{"compound": "C6H8B2Te4", "space_group": "P-1", "system": "at 0.5 GPa", "method": "DSH", "computed band gap [eV]": 2.9}
{"compound": "calcium rhodium cobalt phosphide (CaRhCoP2)", "space_group": "I-4m2", "system": "at 8 GPa", "method": "PBEsol+DMFT", "largest persistent d-electron local moment in the paramagnet [Bohr magnetons]": 0.358, "maximum short-time (τ = 0) d-shell moment [Bohr magnetons]": 1.395, "mass enhancement factor": 1.451}